Computed values

| Compound | Symmetry | Case | Theory | Remark | Result |
|---|---|---|---|---|---|
| ScSbTe | I4/mmm | - | DFT-HSE06 | - | calculated gap between filled and empty levels 0.000 eV |
| InGaO₃ II | - | Ni atom occupying an In lattice site (Ni_{In}), substituted fraction x = 1/6 | TASK | doubtful: the cell's symmetry or starting geometry may have kept it from a lower structure | calculated gap between filled and empty levels 0.000 eV |
| LiCa₂NTe | P4/mmm | Pb atom occupying a Li lattice site (Pb_{Li}), substituted fraction x = 1/6 | AM05 | - | calculated gap between filled and empty levels 0.000 eV |
| stannite Cu₂CdSiTe₄ | I-42m | Ge atom occupying a Te lattice site (Ge_{Te}), substituted fraction x = 1/16 | DFT (LDA) | - | calculated gap between filled and empty levels 0.000 eV |
| cubic GaSb | - | Pt atom occupying a Ga lattice site (Pt_{Ga}), substituted fraction x = 1/16 | r²SCAN+rVV10 | - | calculated gap between filled and empty levels 0.000 eV |
| ordered CdS₀.₁₂₅Se₀.₃₇₅Te₀.₅ | P3m1 | As atom occupying a Se lattice site (As_{Se}) (site 2 of 3), substituted fraction x = 1/9 | BEEF-vdW | - | calculated gap between filled and empty levels 0.000 eV |
| molybdite (MoO₃) | - | Ag atom occupying a Mo lattice site (Ag_{Mo}), dopant: Ag, 25% | DFT-HSE06 | - | calculated gap between filled and empty levels 0.081 eV; net spin moment of the cell 3 μB; largest spin moment on one atom 0.839 μB |
| AgSbO₃ | C2/m | Bi atom occupying a Sb lattice site (Bi_{Sb}), substituted fraction x = 1/6 | DFT-PBEsol | - | calculated gap between filled and empty levels 0.000 eV |